Compound	Space group	Case	expt.	Method	Remark	Result
rhombohedral CoMn₃Si₄	R3	Ni incorporated on the Co sublattice, 1 in 4	-	r²SCAN	-	DOS within ~0.4 eV of E_F 0.489 states/eV per atom; spin polarization around the Fermi energy -49.26 %; total spin magnetic moment of the cell 24.18 μ_B; largest atomic spin magnetic moment 2.229 μ_B
moissanite-6H (carborundum)	-	F incorporated on the C sublattice (site 1 of 3), 1 in 24	-	r²SCAN	-	cell parameter a 3.092 angstrom; c 15.22 angstrom; change in average atomic volume 1.657 %
monoclinic AuBi₄Pd (010)	P2₁/c	10.2 Å film	-	r²SCAN	-	DOS within ~0.2 eV of E_F 0.390 states/eV per atom
orthorhombic AlGa₂N₂P (100)	Imm2	6.8 Å film	-	GGA-PBEsol	-	calculated band gap 1.8 eV
ZnP2	Pna21	(100) surface, 4.6 Å film	-	r²SCAN	-	VBM depth below vacuum 5.2 eV
trigonal Hf₄SSe₅Te₂	P3m1	neutral Te-on-Se antisite defect (site 2 of 5), 36-atom cell	-	HSE06+D3(BJ)	-	DOS within ~0.4 eV of E_F 0.132 states/eV per atom
trigonal Al₂GaN₂P	P3m1	neutral P self-interstitial, 24-atom cell, from the pure elements	-	optB86b-vdW	doubtful: it includes the strain energy of another functional's geometry	formation energy E_f 3.8 eV
orthorhombic Mo₂STe₃	Pmn2₁	nanosheet, 1 layer	-	r²SCAN+rVV10	-	calculated E_g^dir 1.238 eV
tetragonal CrPd₉Ta₂	P4/mmm	neutral B in an interstitial position, 24-atom cell, from the pure elements	-	GGA-PBEsol	-	formation energy E_f 1.2 eV
rocksalt tantalum monocarbide	Fm3̄m	-	-	vdW-DF-cx	-	DOS within ~0.4 eV of E_F 0.315 states/eV per atom
cubic boron monoarsenide	F4̄3m	-	band gap 1.8 eV (approximate value)	PBEsol0	-	calculated largest spacing between adjacent energy levels near the Fermi level 2.470 eV; calculated electronic gap between occupied and empty levels 2.470 eV
rhombohedral Ca₂Pd₃Si	R3̄m	Ga incorporated on the Si sublattice, 1 in 4	-	GGA-PBEsol	-	substitution energy 0.2 eV